First-principles data

the reaction C2H4* + O* → CH2CH* + OH* on Rh(100) by optB88-vdW//rev-vdW-DF2 (remark: the same calculation in rev-vdW-DF2 missed its lab check) → activation barrier from the separately adsorbed reactants 1.14 eV